At the DFT-HSE06 level, MgAl2TiO6 in R3 (-3.6% uniaxial strain parallel to [0001]) shows a mean transverse normal strain of 0.729 %.
According to DFT-HSE06, LiNbRhIn in F-43m has a calculated bandgap energy of 1.1 eV.